First-principles data

When the gas-phase ion-pair formation e⁻ + SiPhCl2 → SiCl2⁻ + Ph⁺ + e⁻ is calculated with r2SCAN-D4//ωB97X-D3(BJ) (remark: not checked against measurements), the 0 K thermochemical limit for the reaction is 9.44 eV.